DFT results

We ran r2SCAN on Si at the Σ3 (112)[1-10] symmetric tilt grain boundary in bcc Mo (substituting on the most open Mo site, one solute atom per 0.73 nm²) (remark: this method missed its lab check) and found that its segregation energy from a substitutional site in bulk Mo (negative if bound) is -0.02 eV.